Zr5Sn3C [P63/mcm], neutral Sn-on-Zr antisite (8-fold site), 36-atom cell
functional: r2SCAN
remark: doubtful: the average over energy may be far from the value at the Fermi level itself, and can even change the other way
DOS near E_F (about ±0.4 eV): 0.466 states/eV per atom

Rh5Pt2 [I4/mmm], neutral Rh vacancy (site 2 of 3), 35-atom cell
functional: HSE06
DOS near E_F (about ±0.4 eV): 0.942 states/eV per atom

YSc₆InN₈ [C2/m]
functional: OFR2
calculated max. energy gap near E_F: 0.543 eV
calculated gap between the highest occupied and lowest unoccupied levels: 0.543 eV

BiSF [Pnma], isolated sheet, 1 layer
functional: rVV10
E_vac − E_VBM: 6.06 eV

HfCo2Ga [Fm-3m], neutral Hf-on-Ga antisite, 32-atom cell
functional: LDA
DOS near E_F (about ±0.4 eV): 0.713 states/eV per atom
spin polarisation near the Fermi level: 7.79 %
total spin magnetic moment of the cell: 5.258 μ_B
maximum local spin moment: 0.362 μ_B

ordered Cd₀.₁₂₅Zn₀.₈₇₅Se₀.₁₂₅Te₀.₈₇₅ [Pm]
functional: TASK
calculated max. energy gap near E_F: 2.031 eV
calculated gap between the highest occupied and lowest unoccupied levels: 2.031 eV

Pt₃Ni₅ [P4/mmm], (110) slab, 3.8 Å film
functional: PBEsol
work function: 5.48 eV

LiZrSe₂, (112̄0)-oriented film, about 11 Å thick, with S for the outermost Se
functional: PBEsol
DOS near E_F (about ±0.2 eV): 0.385 states/eV per atom

Cs₂CO₃ (dicesium carbonate) [P2₁/c], neutral V_Cs center (12-fold site), 24-atom cell
functional: HSE06
remark: doubtful
total spin magnetic moment of the cell: 1 μ_B

Ca₄Ag₃AuPb₈ [I4̄2m]
functional: PET-OMat-S (machine-learned potential)
polycrystalline transverse sound velocity: 1.186 km s⁻¹
Debye temperature Θ_D from the average sound velocity: 132.0 K

NbW₂Rh₃Al₆ [Cmmm]
functional: PBEsol
calculated band gap: 0.00 eV

La2AsSb [R-3m], P substituting for As, 1 in 7
functional: HSE06
remark: doubtful: it includes the strain energy of another functional's geometry
energy of substitution: 0.16 eV

theta-Al₂Cu [I4/mcm], Na_Al center, 6.25% Na
functional: PBEsol
DOS near E_F (about ±0.4 eV): 0.353 states/eV per atom

PtCu₅ [P2/m]
functional: MEAM (force field)
volume per atom: 12.5 Å³/atom

Co₂NiAl₃ [P3m1], neutral V_Ni center, 54-atom cell
functional: r2SCAN
mean outward relaxation of the nearest neighbours around the defect: -0.018 angstrom

BaZnO2 [Cmcm]
functional: r2SCAN
a: 3.478 angstrom
b: 11.99 angstrom
lattice constant c: 5.945 angstrom

Li₂CdTl [F4̄3m], (110) slab, 9.5 Å film
functional: r²SCAN+D4
remark: doubtful: it includes the strain energy of another functional's geometry
E_surf: 0.75 J m⁻²

MgCdZnO3 [P-4m2], neutral O vacancy (next to 2 Cd and 2 Zn), 48-atom cell, from the pure elements
functional: r²SCAN+D3(BJ)
E_form: 3.16 eV

V₂WMo₂ [R3̄m], (0001) slab, 4.4 Å film
functional: PBEsol
work function: 3.72 eV

CaMg2MnSe4 [Fmmm], P substituting for Se (next to 1 Ca, 4 Mg and 1 Mn), 1 in 16
functional: PBEsol
total spin magnetic moment of the cell: 1 μ_B
maximum local spin moment: 4.224 μ_B

NbNiAl₂ [P4/mmm], Si_Al center, 1 in 16
functional: r2SCAN
energy of substitution: 0.30 eV

ZrIBr₂ [Amm2], Te_Br center (site 1 of 3), 1 in 16
functional: rVV10
DOS near E_F (about ±0.4 eV): 0.419 states/eV per atom

CuAsSe₂ [Pnma], isolated sheet, 1 layer
functional: HSE06+D3(BJ)
calculated min. direct gap: 0.502 eV

Cr₂Ru [Fd3̄m], neutral Cr_Ru center, 24-atom cell, Cr-rich
functional: PET-OMat-S (machine-learned potential)
E_form: 0.80 eV

Nb2C [P-3m1], Ru substituting for Nb, 1 in 18
functional: PBEsol
energy of substitution: 1.07 eV

Y2CuAs2 [P63/mmc]
functional: PBEsol
remark: doubtful
DOS near E_F (about ±0.2 eV): 0.344 states/eV per atom

LuSn₂ [Cmcm], (001) slab, 10.6 Å film
functional: PBEsol
E_surf: 1.07 J m⁻²

NbIr₃ [Pm3̄m], (311) slab, 4.7 Å film
functional: BLYP
work function: 4.22 eV

ordered Ga₂.₅Al₀.₅N₂As [Cm]
functional: r2SCAN
a: 12.83 angstrom
b: 3.441 angstrom
lattice constant c: 8.162 angstrom

YbZn₂As₂ [P3̄m1]
functional: r2SCAN
remark: doubtful
DOS near E_F (about ±0.4 eV): 2.314 states/eV per atom

Ca₃Pd₄Sn₂ [C2/m]
functional: HISS
remark: doubtful
DOS near E_F (about ±0.2 eV): 0.334 states/eV per atom

ZrRuAl [P31m], neutral Zr_Al center, 27-atom cell
functional: BEEF-vdW
DOS near E_F (about ±0.4 eV): 0.677 states/eV per atom